Simulation summary

With HSE, we obtain for Pb2Fe2OS2F2 (I4/mmm) (remark: doubtful) a calculated E_g of 1.6 eV.
Calculations on ZrPd2Cu (I4/mmm) with MACE-MPA-0 (machine-learned potential) yield a VRH shear modulus G of 61.75 GPa, an isotropic Young's modulus in the Voigt–Reuss–Hill (VRH) scheme of 164.2 GPa, a C11 of 212.2 GPa, a C12 of 141.5 GPa, a C13 of 130.1 GPa and a C33 of 216.4 GPa.